* single InSe sheet on a polar monolayer Al<sub>2</sub>Te<sub>3</sub> substrate of the α-In<sub>2</sub>Se<sub>3</sub> structure type, cells: 1×1 on 1×1, strained to fit: polar layer, polar-layer dipole: away from InSe, contact side: sixfold (CN = 6): HSE06-D3(BJ) on r²SCAN+rVV10 geometries (remark: not checked against measurements) electrostatic potential step (vacuum above minus below) -1.522 V
* single-layer MoS<sub>2</sub> stacked on polar single-layer CuGaP<sub>2</sub>Se<sub>6</sub>, 2×2/1×1 stacking, polar layer strained to match, polarization pointing toward MoS<sub>2</sub> on its Cu side: HSE06-D3(BJ) on r²SCAN+rVV10 geometries (remark: not checked against measurements) electrostatic potential step (vacuum above minus below) 0.292 V
* monolayer GaS on a polar monolayer of α-In2Se3-type Ga2S3, 1×1 on 1×1 cells, the polar layer strained to fit, the polar layer's dipole towards GaS, which lies on its fourfold side: HSE06-D3(BJ) on r²SCAN+rVV10 geometries (remark: not checked against measurements) electrostatic potential step (vacuum above minus below) 1.667 V
* single MoSe<sub>2</sub> sheet on a polar monolayer Ga<sub>2</sub>Se<sub>3</sub> substrate of the α-In<sub>2</sub>Se<sub>3</sub> structure type, (2×2)/(√3×√3)R30° supercell, polar layer strained to match, polarization pointing toward MoSe<sub>2</sub> on its tetrahedral side: HSE06-D3(BJ) on r²SCAN+rVV10 geometries (remark: not checked against measurements) electrostatic potential step (vacuum above minus below) 1.259 V